Compound; System; Theory; Remark; Net Ru growth per cycle (100 °C) [atoms/nm²]
thermal ALD of Ru on Ru(10-11) with a Ru(EtCp)(dmpd) dose, an O3 dose and a H2 dose in sequence; doses: 10 Pa for 2 s then 100 Pa for 10 s then 100 Pa for 10 s, with 5 s purges, dmpd: 2,4-dimethylpentadienyl; a mean-field microkinetic model on rev-vdW-DF2 (worse than guessing on published processes); "this model missed its lab check; the model has no sink for the precursor's carbon, so any that stays limits growth; saturation is unsure, as dense layers rebuild the surface; no growth of Ru; that may be false, as this functional puts deposition too far uphill"; 0.00